First-principles data

1. diamond cubic Si, substitutional sulfur, net spin 1 μB at charge +1 and 0 μB at charge 0: HISS + one-dimensional multiphonon theory with HSE06 coupling (remark: from an extrapolated curve; other routes probably dominate; such values missed their lab check badly, and real capture can be far faster) electron capture cross-section σ_n at 300 K via direct multiphonon emission, defect charge q = +1 before capture 1.9e-16 cm²
2. diamond-cubic Ge, titanium at an interstitial site, net spin 2 μB at charge +2 and 3 μB at charge +1: HSE06 + one-dimensional multiphonon theory (remark: from an extrapolated curve; such values missed their lab check badly, and real capture can be far faster) direct nonradiative multiphonon hole capture cross section at T = 300 K, initial charge state +1 6.1e-17 cm², direct nonradiative multiphonon hole capture cross section at T = 150 K, initial charge state +1 2.6e-17 cm², direct nonradiative multiphonon hole capture cross section at T = 450 K, initial charge state +1 8e-17 cm², C_p (300 K, direct multiphonon capture, defect charge q = +1 before capture) 1.2e-09 cm³/s, local Arrhenius activation energy of the cross-section for capturing a hole at charge +1, near 300 K 0.02 eV
3. α-GaN, iridium at an interstitial site, net spin 0 μB at charge +3 and 1 μB at charge +2, in a metastable form at charge +2: HSE06 + one-dimensional multiphonon theory (remark: one charge is never the lowest (negative U); the carrier changes its orbital on the way; the repulsion is overstated; such values missed their lab check badly, and real capture can be far faster) direct nonradiative multiphonon hole capture cross section at T = 300 K, initial charge state +2 1.7e-21 cm², direct nonradiative multiphonon hole capture cross section at T = 150 K, initial charge state +2 3.5e-23 cm², direct nonradiative multiphonon hole capture cross section at T = 450 K, initial charge state +2 1.2e-20 cm², C_p (300 K, direct multiphonon capture, defect charge q = +2 before capture) 1.7e-14 cm³/s, local Arrhenius activation energy of the cross-section for capturing a hole at charge +2, near 300 K 0.13 eV
4. m-HfO2, boron at an interstitial site, net spin 0 μB at charge -1 and 1 μB at charge -2: DD-r2SCAN + one-dimensional multiphonon theory with HSE06 coupling (remark: a lower electronic state was found; one charge is never the lowest (negative U); from an extrapolated curve; such values missed their lab check badly, and real capture can be far faster) electron capture cross-section σ_n at 300 K via direct multiphonon emission, defect charge q = -1 before capture 3.7e-17 cm²
5. 4H-SiC [P6_3mc, hexagonal], complex formed by magnesium on the silicon site and a carbon-site vacancy, on the hexagonal site of C and the quasi-cubic site of Si, net spin 1 μB at charge -1 and 0 μB at charge -2, in a metastable form at charge -1: HISS + one-dimensional multiphonon theory with HSE06 coupling (remark: such values missed their lab check badly, and real capture can be far faster) electron capture cross-section σ_n at 300 K via direct multiphonon emission, defect charge q = -1 before capture 3.3e-16 cm²
6. wurtzite AlN, nitrogen antisite on the aluminum site, net spin 2 μB at charge -2 and 1 μB at charge -3, in a metastable form at charge -3: r2SCAN + one-dimensional multiphonon theory with HSE06 coupling (remark: such values missed their lab check badly, and real capture can be far faster) electron capture cross-section σ_n at 300 K via direct multiphonon emission, defect charge q = -2 before capture 1.1e-18 cm²
7. β-Si3N4, zinc on the silicon site, net spin 1 μB at charge -1 and 0 μB at charge -2: HSE06 + one-dimensional multiphonon theory (remark: from an extrapolated curve; near or past the s-wave limit, so it only shows fast capture; such values missed their lab check badly, and real capture can be far faster) direct nonradiative multiphonon hole capture cross section at T = 300 K, initial charge state -2 1.6e-14 cm², direct nonradiative multiphonon hole capture cross section at T = 150 K, initial charge state -2 2.6e-14 cm², direct nonradiative multiphonon hole capture cross section at T = 450 K, initial charge state -2 1.4e-14 cm², C_p (300 K, direct multiphonon capture, defect charge q = -2 before capture) 1.8e-07 cm³/s, local Arrhenius activation energy of the cross-section for capturing a hole at charge -2, near 300 K -0.01 eV
8. wurtzite ZnO, palladium on the zinc site, net spin 2 μB at charge 0 and 1 μB at charge -1: HSE06 + one-dimensional multiphonon theory (remark: such values missed their lab check badly, and real capture can be far faster) electron capture cross-section σ_n at 300 K via direct multiphonon emission, defect charge q = 0 before capture 2.1e-18 cm², electron capture cross-section σ_n at 150 K via direct multiphonon emission, defect charge q = 0 before capture 3.6e-21 cm², electron capture cross-section σ_n at 450 K via direct multiphonon emission, defect charge q = 0 before capture 2.1e-17 cm², direct multiphonon electron capture coefficient at 300 K for the defect in charge state 0 4.9e-11 cm³/s, apparent activation energy for thermally activated electron capture, from σ_n(T) near 300 K, capture at charge 0 0.18 eV